r2SCAN on HSE06 geometries run on wurtzite AlN (space group P63mc), C on N's site next to a vacancy of N, charge +1, spin 1/2, about Cs symmetry, nucleus: Al with 3 N at 1.90 to 1.92 Å and 1 C at 1.99 Å, 5.98 Å from the atom with the most spin finished: quadrupole coupling eQVzz/h of ²⁷Al = 1.96 MHz, net spin on the atom (in its Voronoi cell) = 0.021 electrons
r2SCAN on HSE06 geometries run on α-aluminum oxide (space group R3̄c), P atom occupying an Al lattice site, charge -1, spin 1/2, about C3 symmetry, nucleus: Al with 6 O at 1.85 to 1.99 Å, 4.62 Å from the atom with the most spin, mean of 3 alike finished: quadrupole coupling eQVzz/h of ²⁷Al = 2.34 MHz, net spin on the atom (in its Voronoi cell) = 0.001 electrons